Crystal	Symmetry	Theory	Result	lab value
ScCl	R-3m	r²SCAN+rVV10	least plasma energy over polarisations 0.27 eV; share of sunlight that a flat surface absorbs 70 %; plasmonic quality −ε1/ε2 at 633 nm 0.00; reflectance at 633 nm 31 %	-
Rb3P4F3	P2/m	r²SCAN+rVV10	density 3.72 g/cm³; energy above competing phases 58 meV/atom; cohesive energy 3.63 eV/atom	-
elpasolite K2LiAlF6	-	DFT-r2SCAN	static permittivity 6.9	-
Ti2VB4C	R-3m	DFT-r2SCAN	highest vibration at Γ, without the longitudinal shift 895 cm⁻¹; lowest optical vibration 219 cm⁻¹; root-mean-square frequency of the vibrations 532 cm⁻¹	-
ordered Mg0.25Cd0.75Ag	R-3m	DFT-PBEsol	energy of formation -0.09 eV per atom	-
Hf2Pb	I4/mmm	DFT-PBEsol	energy of formation -0.05 eV per atom	-
AgInS2	R-3m	DFT-r2SCAN	density 5.97 g/cm³; energy above competing phases 44 meV/atom; cohesive energy 3.33 eV/atom	AgInS2 (chalcopyrite, I-42d): density 5 g/cm³ (low-temperature form)
CaPbI4	Pmma	optB86b-vdW	energy of formation -1.11 eV per atom	-
PbNbNBr4	C2	r²SCAN+rVV10	energy of formation -0.90 eV per atom	-
Nb2SiS	P-6m2	DFT-r2SCAN	density 6.31 g/cm³; cohesive energy 5.93 eV/atom; states at Fermi level 0.224 per eV per atom	-
Mo3O6(BO3)2	Cm	DFT-r2SCAN	energy of formation -2.15 eV per atom	-
LiZn2	P6/mmm	DFT-r2SCAN	volume 14.6 Å³ per atom	-
ZrTiO4	P2/c	DFT-r2SCAN	static permittivity 28.5	ZrTiO4 (alpha-PbO2 type, Pbcn): static permittivity 42.4 (ceramic, at 8.3 GHz)
Rb2TaSbO6	Fm-3m	DFT-r2SCAN	energy of formation -2.24 eV per atom	-
2H-CdI2	P-3m1	r²SCAN+rVV10, averaged at 300 K	mean hole mass 0.91 mₑ	-
CsKTeO3	P-3m1	DFT-r2SCAN	density 4.25 g/cm³; energy above competing phases -3 meV/atom; cohesive energy 3.69 eV/atom	-
In(SH)S	P21/m	DFT-r2SCAN	density 3.55 g/cm³; cohesive energy 3.17 eV/atom	-
ordered LiSn0.5Ge0.5S2	C2	G0W0@r²SCAN (with r²SCAN's spin-orbit coupling added)	calculated least direct gap by G0W0 with spin-orbit coupling 3.16 eV; calculated excess of the least direct gap over the band gap by G0W0 with spin-orbit coupling 0.25 eV	-
PdSiS3	Pmma	HSE06+D3	volume 19.7 Å³ per atom	-
NaBeP	P4/nmm	DFT-HSE06	net moment 0.00 μB per atom	-
CsK3Bi3	P63/m	DFT-r2SCAN	energy of formation -0.41 eV per atom	-
Cd4B6O12S	I-43m	DFT-r2SCAN	volume 10.9 Å³ per atom	-
PbHgS2	R-3m	DFT-r2SCAN	energy of formation -0.35 eV per atom	-
NbTeI	R3m	derived from G0W0@r²SCAN	calculated band gap by G0W0 1.02 eV	-
SrPtIn2	Cmcm	DFT-r2SCAN	density 8.65 g/cm³; energy above competing phases -33 meV/atom; cohesive energy 3.87 eV/atom; states at Fermi level 0.41 per eV per atom	-
In2TeSe2	I41md	r²SCAN+rVV10	volume 33.9 Å³ per atom	-
Lu2ScSe4	Cmmm	r²SCAN+rVV10	energy of formation -2.03 eV per atom	-
trigonal Y2O2S	-	DFT-HSE06	calculated band gap 4.16 eV	band gap 4.7 eV
ordered W0.5Mo0.5O3	Pm	r²SCAN+D4	energy of formation -2.16 eV per atom	-
brannerite-type MgV2O6	C2/m	DFT-HSE06	calculated least direct gap 4.06 eV	-
LiLuPd2	Fm-3m	DFT-PBEsol	density 9.79 g/cm³; states at Fermi level 0.40 per eV per atom	-
RbBF4	I41/amd	r²SCAN, of the electrons alone, at long wavelengths	birefringence 0.002; refractive index 1.373	RbBF4 (Pnma): refractive index 1.333 (at 589 nm)